Calculated properties

## Sr₂CuMnO₃S (P4/nmm, No. 129), isolated P solute atom
DFT (r2SCAN) results
remark: it replaces Mn
solution energy referenced to the solute chemical potential at saturation: 2.76 eV
change in volume on solute incorporation: 2.9 Å³ per solute atom

## Mn0.222Pd0.778NiAs (P-62m), random alloy
DFT (r2SCAN) results
mixing enthalpy: 4.2 meV/atom
interaction parameter Ω: 0.074 eV per shared site
calculated density: 9.23 g cm⁻³
relative volume deviation from Vegard's law: -0.3 %

## Ge2SeS (P21/m), interstitial H
hybrid DFT (HSE06) results
trap level Et − Ev (+1/−1): 0.83 eV
trap depth Ec − Et (+1/−1): 0.71 eV

## In₀.₂₅Dy₀.₇₅TaO₄ (P2/c, No. 13), random-alloy phase
DFT (r2SCAN) results
average In–O nearest-neighbor distance: 2.20 Å
average Dy–O nearest-neighbor distance: 2.29 Å